formula, case, functional, remark, thermodynamic energy threshold E_thr at 0 K [eV]
gas-phase electron-impact dissociative ionization e + AlCl₂(OH₂) → AlCl₂⁺ + H₂O + 2e, -, r²SCAN-D4//ωB97X-D3(BJ), not checked against measurements, 8.81
gas-phase dissociative electron attachment e⁻ + AlH(OiPr) → AlH⁻ + OiPr, -, CCSD(T)//ωB97X-D3(BJ), not checked against measurements, 3.32
electron ionization of gaseous Mo(C₆H₆)(CO)₂ with neutral loss of Mo(C₆H₆)(CO) to leave CO⁺ and 2 free electrons, -, PBE0-D3(BJ)//ωB97X-D3(BJ), not checked against measurements, 16.20
polar dissociation of an isolated AlH₂Cl molecule to AlHCl⁺ and H⁻ by electron impact, -, r²SCAN-D4//ωB97X-D3(BJ), not checked against measurements, 10.28
Br-atom loss on electron ionization of gaseous HfBr₄ (products: HfBr₃⁺ + Br + 2 e⁻), -, PBE0-D3(BJ)//ωB97X-D3(BJ), not checked against measurements, 12.05
the gas-phase ion-pair formation e⁻ + PO2Br → PO2⁺ + Br⁻ + e⁻, -, r²SCAN-D4//ωB97X-D3(BJ), not checked against measurements, 10.39
the gas-phase dissociative electron attachment e⁻ + Ge(O)Me2 → Ge(O)Me⁻ + CH3, -, PBE0-D3(BJ)//ωB97X-D3(BJ), not checked against measurements, 0.84
the gas-phase dissociative ionization e⁻ + SiCl(NH2)2 → Si(NH2)2 + Cl⁺ + 2 e⁻, -, B2GP-PLYP-D3(BJ)//ωB97X-D3(BJ), not checked against measurements, 15.63
gas-phase dissociative ionization e⁻ + MoO2Cl2(NMe3) → MoOCl2(NMe3)⁺ + O + 2 e⁻, -, r²SCAN-D4//ωB97X-D3(BJ), not checked against measurements, 12.76
gas-phase dissociative ionization e⁻ + SnCl4(thf) → SnCl3(thf)⁺ + Cl + 2 e⁻, thf: tetrahydrofuran, ωB97M-V//ωB97X-D3(BJ), not checked against measurements, 10.20
the gas-phase dissociative electron attachment e⁻ + GaCpCl2 → GaCpCl⁻ (rearranged) + Cl, -, PBE0-D3(BJ)//ωB97X-D3(BJ), not checked against measurements, 1.32
gas-phase dissociative electron attachment e⁻ + SiF3(NMe2) → SiF3⁻ + NMe2, -, PBE0-D3(BJ)//ωB97X-D3(BJ), not checked against measurements, 2.02
gas-phase electron-impact dissociative ionization HfF₃(OH) + e⁻ → F⁺ + HfF₂(OH) + 2e⁻, -, CCSD(T)//ωB97X-D3(BJ), not checked against measurements, 24.28
gas-phase dissociative ionization e⁻ + ZrCl3(dmp) → ZrCl2(dmp) + Cl⁺ + 2 e⁻, dmp: 3-dimethylaminopropyl, B2GP-PLYP-D3(BJ)//ωB97X-D3(BJ), not checked against measurements, 17.87
the gas-phase dissociative ionization e⁻ + MoOF2 → MoF2 + O⁺ + 2 e⁻, -, r²SCAN-D4//ωB97X-D3(BJ), not checked against measurements, 20.57
the gas-phase ion-pair formation e⁻ + ReO2F2 → ReOF2⁺ + O⁻ + e⁻, -, ωB97M-V//ωB97X-D3(BJ), not checked against measurements; a ground state's spin is unsure, 13.68